Simulation summary

- TaIr2In [I4/mmm]: PBEsol frequency of the lowest Γ-point optical mode (negative values denote imaginary frequencies) 86.10 1/cm, ρph(300 K) in the ab plane 66.11 μΩ-cm, ρc (phonon-limited, 300 K) 12.11 μΩ-cm, electron-phonon coupling constant λ 0.220, mean free path le of conduction electrons at 300 K 12.10 nm
- IrGaO4 [I41md]: SevenNet-l3i5 (machine-learned potential) frequency of the lowest Γ-point optical mode (negative values denote imaginary frequencies) 124.2 1/cm